DFT results

* Ca4GeN4 (#14), -1.5% biaxial strain in the (010) plane: PET-OMat-S (machine-learned potential) strain energy E_s 4.293 meV/atom, average in-plane stress (tensile positive) -2.976 GPa